low-density amorphous InGaZnO<sub>4</sub> (5.24 g/cm³), In atom (neighbours O at 2.14, 2.16, 2.19, 2.22, 2.23 and 2.36 Å; nearest metal Ga at 3.00 Å; 4.99 Å from the defect) at an O vacancy (charge +1; the missing O was bonded to 1 In and 2 Zn; nearest metals Zn at 2.1 Å, Zn at 2.2 Å, In at 2.2 Å, Zn at 3.5 Å and In at 5.0 Å) by r2SCAN (remark: not checked against measurements; a learned potential made the glass; this method's Ga and In couplings were 30 to 70% too small in two measured radicals; the isotropic part lacks core polarization; this form is never the stable one in HSE06) => Fermi contact term for ¹¹⁵In 312 MHz, smallest-magnitude principal value of the ¹¹⁵In hyperfine tensor 307 MHz, principal value of A(¹¹⁵In) with the second-largest magnitude 308 MHz, strongest principal hyperfine coupling to the indium-115 nucleus 320 MHz
gas-phase dissociative ionization e⁻ + InMe3(py) → InMe3⁺ + pyridine + 2 e⁻, py: pyridine by ωB97M-V//ωB97X-D3(BJ) (remark: not checked against measurements) => thermodynamic threshold (T = 0 K) 8.79 eV
N(CH<sub>3</sub>)<sub>2</sub> adsorbed on the Si-terminated C54-TiSi<sub>2</sub>(111) surface precovered with 8.8 Si atoms/nm², in-plane cell area 1.36 nm² by RPBE//rev-vdW-DF2 (remark: the same calculation in rev-vdW-DF2 missed its lab check on clean surfaces) => formation energy taking CH<sub>4</sub>(g), NH<sub>3</sub>(g) and H<sub>2</sub>(g) as reference states 2.07 eV, change in adsorption energy relative to the clean surface (positive = weaker binding) -0.04 eV
germanium [Fd-3m], ordered alloy with Ti on 1 of 16 Ge sites, F-43m Ge<sub>15</sub>Ti cell, zero net charge, [111] tensile loading, transverse and shear stresses relaxed by r2SCAN => strain energy at 15% tensile strain 154.1 meV/atom, strain energy at 17.5% tensile strain 198.0 meV/atom, strain energy at 18.6% tensile strain 218.4 meV/atom, strain energy at 20% tensile strain 242.1 meV/atom
gas-phase reaction PH2(NH2) → PH2 + NH2 by ωB97M-V//PBE0-D3(BJ) (remark: not checked against measurements) => DH_298 (bond dissociation enthalpy) 324.8 kJ mol⁻¹, Gibbs energy change on reaction at 298 K and 1 bar 281 kJ mol⁻¹, Gibbs energy change on reaction at 500 K and 1 bar 250 kJ mol⁻¹, Gibbs energy change on reaction at 700 K and 1 bar 220 kJ mol⁻¹
electron-impact ion-pair formation from gas-phase C<sub>2</sub>H<sub>3</sub> yielding CH<sub>2</sub>⁺ and CH⁻, parent molecule: vinyl radical by B2GP-PLYP-D3(BJ)//ωB97X-D3(BJ) (remark: not checked against measurements) => thermodynamic threshold (T = 0 K) 16.07 eV
high-Σ asymmetric grain boundary in fcc Cu (Σ75, 52.2°, planes (3 -4 0)/(2 -11 10)) with interstitial C, site ranked 10 of 70 by stability with a machine-learned interatomic potential (1 = most stable), 1.04 solute atoms/nm² by LAK + Landauer transport (remark: the same calculation in r2SCAN missed its lab check on pure metals' clean boundaries) => change in specific resistance relative to the clean grain boundary 0.059 fΩ m², RA product 0.260 fΩ m², electron reflection coefficient R (mean) 23.3 %, Landauer conductance divided by cross-sectional area 0.8946 ×10¹⁵ S/m²
4H-carborundum, V<sub>C</sub>–As<sub>Si</sub> center, minimum-energy configuration at every charge state by DD-r²SCAN (remark: not checked against measurements) => lowest diagonal component of the elastic dipole tensor in its principal axes, for charge state +1 and a Fermi level at the valence band edge (positive if it swells the crystal) -4.7 eV, median eigenvalue of P<sub>ij</sub> for q = +1 and E<sub>F</sub> = E<sub>v</sub> (positive = lattice expansion) -4.7 eV, largest elastic dipole eigenvalue at charge +1, Fermi energy at the valence-band maximum (positive if the lattice expands) 15.3 eV
aqueous cleavage of the In-O bond of In(OH)2(H2O)-OGa(OH)2(H2O) (a cluster model of an oxide of In, Ga, Zn or Sn, such as IGZO or ITO) by H2O2 (keeping its O-O bond), 3 additional explicit water molecules, 1 M etchant, pathway in which the metal first binds the incoming group by LC-ωPBE-D3(BJ)/SMD//B3LYP-D4 (remark: this method missed its lab check; includes the metal's uptake of water; the metal may hold too few waters; forms with a further bridge, which can be much lower, were left out) => complexation free energy at 25 °C (reactant complex minus separated reactants) -35.5 kJ mol⁻¹, ΔG‡(TS1) vs. separated reactants (In–O formation, 25 °C) -20.4 kJ mol⁻¹, free energy of intermediate 1 (bond not yet cleaved, new ligand other than water bound to the metal) at 25 °C with respect to the separated reactants -31.9 kJ mol⁻¹, Gibbs free energy of TS2 (2 H transfers) relative to the separated reactants at 25 °C -20.3 kJ mol⁻¹, Gibbs free energy of the second intermediate (bond intact, new non-water ligand on the metal) relative to the separated reactants at 25 °C -35.8 kJ mol⁻¹, ΔG(TS3, In–O cleavage) vs. separated reactants at 25 °C 5.6 kJ mol⁻¹
BN [F-43m], Fe on B's site, with the pure elements as reservoirs by HSE06 (remark: a hybrid suits this metal reservoir poorly; not checked against measurements) => formation energy with the Fermi level at midgap 6.58 eV, preferred defect charge q with the electron chemical potential at mid-gap 0.00 e, E<sub>f</sub>(q = +1, E<sub>F</sub> = E<sub>VBM</sub>) 5.12 eV, E<sub>f</sub>(q = 0, E<sub>F</sub> = E<sub>VBM</sub>) 6.58 eV, E<sub>f</sub>(q = -1, E<sub>F</sub> = E<sub>VBM</sub>) 9.81 eV
F⁺ fragment ion production via e⁻ + ReF<sub>6</sub> → ReF<sub>5</sub> + F⁺ + 2e⁻ in the gas phase by PBE0-D3(BJ)//ωB97X-D3(BJ) (remark: not checked against measurements) => thermodynamic threshold (T = 0 K) 21.34 eV
Sc-substituted GaN (layered hexagonal, no buckling allowed, 33.3 cation% Sc in total, packed plane by plane into adjoining basal planes), Ga<sub>32</sub>Sc<sub>16</sub>N<sub>48</sub> supercell, zero stress by LDA (remark: not checked against measurements) => energy relative to the wurtzite-type (B4) structure 209.9 meV per formula unit
amorphous Ga-Zn-O with Ga:Zn = 2:1, O atom (neighbours Ga at 1.91 Å (which has 3 O), Ga at 1.92 Å (4 O), Ga at 1.92 Å (4 O), Zn at 2.36 Å (4 O); 3.17 Å from the defect) at an O vacancy (charge +1; the missing O was bonded to 2 Ga and 1 Zn; nearest metals Zn at 1.6 Å, Ga at 1.7 Å, Ga at 2.7 Å, Ga at 3.2 Å and Ga at 3.5 Å) by LAK on r²SCAN geometries (remark: a learned potential made the glass; this form is never the stable one in HSE06) => s-like net spin within the atom's PAW radius 0.004 electrons, p-electron spin moment of the atom within its PAW sphere 0.061 electrons
substitutional Cu on Si sites at the (011) twin boundary of MnP-type NiSi, area per solute atom of 0.66 nm² by r2SCAN (remark: not checked against measurements) => impurity segregation energy at the most favourable site with respect to a substitutional lattice site in bulk NiSi (negative = exothermic) 0.10 eV
wurtzite GaN [P63mc], S on N's site, charge +1, no free-carrier scattering, averaged over directions by HSE06 (partly with r²SCAN force constants) + T-matrix and Boltzmann transport (remark: the same calculation in r2SCAN missed its lab check on dopants that give free carriers; the defect's scattering is probably a little low) => lattice thermal conductivity (LTC) with 1 × 10^17 defects/cm^3 at T = 300 K 238 W m⁻¹ K⁻¹, κ<sub>L</sub> at 300 K with 1 × 10¹⁸ defects/cm³ 237 W m⁻¹ K⁻¹, lattice thermal conductivity (LTC) with 1 × 10^19 defects/cm^3 at T = 300 K 223 W m⁻¹ K⁻¹, lattice thermal conductivity (LTC) with 1 × 10^20 defects/cm^3 at T = 300 K 161 W m⁻¹ K⁻¹, phonon thermal conductivity at 300 K and a defect density of 1 × 10²¹ cm⁻³ 79.7 W m⁻¹ K⁻¹
interstitial H in a stack of orthorhombic Hf0.5Zr0.5O2 between W(001) electrodes with 6.0 more O per nm², interface 2, 3.1 Å on the electrode side, density per area 7.5×10¹³ cm⁻² by LAK (remark: one site in one model; only its sign was checked against measurements) => ΔΦ<sub>e</sub>, positive for increasing effective work function -0.01 eV
SiICH<sub>2</sub>CHCH<sub>2</sub>* → CH<sub>2</sub>CHCH<sub>2</sub>* + SiI* on Si-terminated PtSi(011) (lattice parameters b < a < c) by optB88-vdW//rev-vdW-DF2 (remark: not checked against measurements) => ΔE<sub>r</sub> (each adsorbed species calculated separately) 0.29 eV
tetragonal strontium titanium oxide [I4/mcm], V<sub>Sr</sub>–V<sub>O</sub> center, charge state +1, S = 1/2, at the O site coordinated by 4 Sr and 2 Ti at an average distance of 2.49 Å, approximately C1 symmetry by PBEsol on HSE06 geometries (remark: this charge is never the stable one; some of the distortion may be the host's own) => summed spin population Σρ(O) 1.06 electrons, summed spin population Σρ(Sr) -0.01 electrons, summed spin population Σρ(Ti) -0.05 electrons
SiBr<sub>4</sub> adsorbate on non-crystalline HfO<sub>2</sub> with an areal density of 6.7 OH groups per nm², coverage 0.84 per nm², reacted: split into SiBr3 (on O) and Br (on Hf), 1 Br-Si bond opened by ωB97M-V//r²SCAN+rVV10 (remark: not checked against measurements; one small patch, and a learned potential made the glass; other products may be lower) => reaction energy for chemisorption from the gas, with reaction at the surface (negative = exothermic) -2.51 eV
bilayer of GaSe-type Ga2SSe (Se-Ga-Ga-S from the bottom) on H-MoTe2 in AbA AccA stacking, atomic planes listed from the bottom, A/B/C for anions, layers strained to share one in-plane unit cell by optB86b-vdW (remark: not checked against measurements) => electrostatic potential difference (vacuum above minus vacuum below) -251.5 mV
Pca2_1 ZrO<sub>2</sub>:Al with 6.25% Al on the cation sublattice and 1.56% compensating plus 3.12% uncompensated V_O on the O sublattice, zero stress, single Zr<sub>30</sub>Al<sub>2</sub>O<sub>61</sub> SQS, single domain, axis 1 ∥ long axis, axis 3 ∥ P (fluorite reference) by r2SCAN (remark: not checked against measurements) => piezoelectric modulus d<sub>33</sub> -1.7 pm/V, piezoelectric modulus d<sub>31</sub> -1.0 pm/V, piezoelectric modulus d<sub>32</sub> -2.3 pm/V, piezoelectric modulus d<sub>15</sub> -1.9 pm/V, piezoelectric modulus d<sub>24</sub> 15.6 pm/V, clamped-film piezoelectric coefficient d33,f along c -2.74 pm/V
CH<sub>2</sub>OH on Mo(110) by optB88-vdW//rev-vdW-DF2 (remark: the same calculation in rev-vdW-DF2 missed its lab check) => formation energy taking CH<sub>4</sub>(g), H<sub>2</sub>O(g) and H<sub>2</sub>(g) as reference states 0.48 eV
H interstitial in amorphous In-Zn-O (In:Zn = 1:3), 153-atom supercell, sample 3 by r2SCAN (remark: a learned potential made the glass; not checked against measurements; the RPA puts such levels lower in energy; the trap may ionise in a larger cell) => trap depth below E<sub>C</sub> of the (+1/-1) level, with the energetically preferred site taken for each charge -1.34 eV
monoclinic zirconium oxide [P2<sub>1</sub>/c], O<sub>i</sub>–H<sub>i</sub> center, charge 0, spin 1/2, about C1 symmetry, nucleus: Zr with 8 O at 2.06 to 2.31 Å, 2.2 Å from the atom with the most spin by PBEsol on HSE06 geometries (remark: this charge is never the stable one) => C<sub>Q</sub>(⁹¹Zr) 19.4 MHz, net spin within the atom's Voronoi cell -0.005 electrons
amorphous InGaZnO_x (In/Ga/Zn molar ratio 1/2/1), O atom (bonded to 3 Ga at 1.85 to 1.95 Å), sample 4, generated by quenching, no defect introduced by HSE06 on r²SCAN geometries (remark: such values missed their lab check; a learned potential made the glass) => C_Q(¹⁷O) 6.28 MHz
amorphous In-Zn-O with In:Zn = 1:5, O atom (neighbours Zn at 1.89 Å (which has 3 O), Zn at 1.94 Å (3 O), Zn at 1.99 Å (4 O), In at 2.23 Å (6 O); 3.45 Å from the defect) at an O vacancy (charge +2; the missing O was bonded to 4 Zn; nearest metals Zn at 2.1 Å, Zn at 2.5 Å, Zn at 2.6 Å, Zn at 2.7 Å and Zn at 3.7 Å) by HSE06 on r²SCAN geometries (remark: such values missed their lab check; a learned potential made the glass; includes a lasting rearrangement of the glass) => C_Q(¹⁷O) 2.84 MHz, η (EFG) 0.35
gas-phase reaction AsH2Et → AsH + C2H6 by CCSD(T)//PBE0-D3(BJ) (remark: not checked against measurements; the products need a change of spin) => enthalpy of activation at 298 K (one step) 202.4 kJ mol⁻¹
amorphous Si3N4 with 4.3 NH2 and 4.3 NH per nm², acetic acid adsorbed, 1.16 nm² cell by r²SCAN+rVV10 (remark: one patch of a glass that a learned potential made; the slab has a lower form) => d(H_ads–N_surf), shortest 1.56 Å, d(O_ads–H_surf), shortest 1.89 Å, maximum fractional increase in the molecule's O-H bond length upon adsorption 8 %, Q<sub>Bader</sub>(adsorbate) -0.10 e
gaseous B(CH2SiMe3)Cl2, name: dichloro(trimethylsilylmethyl)borane by binary-encounter-Bethe (BEB) theory on Hartree-Fock orbitals with an ωB97M-V threshold (remark: not checked against measurements) => maximum total electron ionization cross section σ<sub>max</sub> 21.7 Å², electron energy E<sub>max</sub> at peak ionization cross section 72 eV
Ruddlesden-Popper Sr<sub>2</sub>TiO<sub>4</sub> with 1 La and 1 Na substituting for Sr per 4 formula units, lowest arrangement found, stress-free, space group Cm, the ideal Ruddlesden-Popper cell's axes a ≤ b by PBEsol (remark: not checked against measurements) => lattice parameter a 3.859 Å, b-axis lattice constant 3.861 Å, c lattice parameter 12.479 Å, V/Z 92.96 Å^3, average M–X–M angle between connected octahedra 174.0 deg, greatest deviation of any interaxial angle from 90° 0.1 deg
Ir(111)-(2×2) with 0.25 ML of O in fcc sites, surface Ir atom (bonded to H and 9 Ir, and to C of the adsorbate; 1.2 Å below the adsorbate-free surface's top heavy atom) beside intact adsorbed CH2, adsorbate coverage of 0.98 per nm² by PBEsol ΔSCF on r²SCAN+rVV10 geometries (remark: partly dissociated, with a bond stretched by over 18%; at best metastable, as a reacted form is lower) => Fermi-referenced Ir 4f7/2 XPS binding energy calibrated to a single measured peak 60.56 eV, ΔBE(Ir 4f7/2) vs. the substrate peak -0.25 eV
Co-doped antipolar orthorhombic Pbca Hf<sub>0.5</sub>Zr<sub>0.5</sub>O<sub>2</sub> with 3.12% Co on the cation sites and 1.56% charge-compensating O vacancies on the O sites, zero pressure, one Zr<sub>16</sub>Hf<sub>15</sub>CoO<sub>63</sub> SQS by HSE06 on r²SCAN+rVV10 geometries (remark: not checked against measurements) => offset of the highest occupied level from that of the polar Pca2_1 phase, aligned at the anions -0.06 eV, conduction band minimum relative to that of the polar Pca21 phase (aligned at the anions) 0.03 eV